Computed values

r2SCAN run on AlN (P63mc), ordered alloy with As on 1 of 8 N sites, wurtzite structure, neutral Al8N7As cell of symmetry P3m1, in shear on (10-10) along [-12-10], other stresses relaxed finished: volume change (at 1.4% shear strain) = 0.0 %, volume change (at 3.5% shear strain) = 0.0 %, volume change (at 7% shear strain) = -0.1 %, volume change (at 10.5% shear strain) = -0.3 %, volume change (at 14% shear strain) = -0.7 %, volume change (at 15.8% shear strain) = -1.0 %
r2SCAN run on silicon (Fd3̄m, No. 227), ordered alloy with carbon at a site fraction x = 1/16 on the silicon sublattice, electrically neutral F4̄3m cell of Si₁₅C, tensile test along [111], fully relaxed apart from the imposed strain (remark: the structure may change to another form before the highest stress) finished: volume change (at 10.6% tensile strain) = 7.6 %, volume change (at 11.2% tensile strain) = 8.1 %, volume change (at 12.5% tensile strain) = 9.0 %, volume change (at 15% tensile strain) = 11.3 %, volume change (at 17.5% tensile strain) = 13.6 %, volume change (at 18.8% tensile strain) = 14.8 %